{"compound": "RaVHO2", "space_group": "C2/m", "method": "r2SCAN+U+rVV10", "magnetization M [Bohr magnetons per atom]": 0.0}